Simulation summary

formula & space group & case & theory & result \\
\hline
TbRuAsO & P4/nmm & mobile electrons & DFT-HSE06 & Seebeck coefficient at 600 K (doping 1e+18 per cm³) 2 μV/K; Seebeck coefficient at 600 K (doping 1e+19 per cm³) 2 μV/K; Seebeck coefficient at 600 K (doping 1e+20 per cm³) 3 μV/K; Seebeck coefficient at 600 K (doping 1e+21 per cm³) 6 μV/K \\
ZnIrAsO$_6$ & P-31c & at 300 K & DFT-r2SCAN & lattice thermal conductivity 7.0 W/(m K); isotopically pure lattice thermal conductivity 7.0 W/(m K); lattice thermal conductivity in 100 nm grains 4.7 W/(m K); lattice thermal diffusivity 2.4 mm²/s; isochoric heat capacity 2.90 MJ/(m³ K); heat capacity weighted anharmonic linewidth percent of frequency 1.9 \\